Computed values

Q: What does r2SCAN+rVV10 give for a surface Ta atom (bonded to 5 N, and to 2 C of the adsorbate; 0.6 Å below the adsorbate-free surface's top heavy atom) beside intact adsorbed aniline on bare cubic TaN(100), distorted (coverage 0.65 per nm²) (remark: the thin slab distorts; the surface is metastable, as it has a lower form)?
A: The length of the shortest tantalum–nitrogen bond is 2.19 angstrom, the distance from Ta to its farthest bonded N neighbor is 2.35 angstrom, the shortest Ta–C bond length to the adsorbate is 2.43 angstrom and the longest surface–adsorbate Ta–C bond is 2.74 angstrom.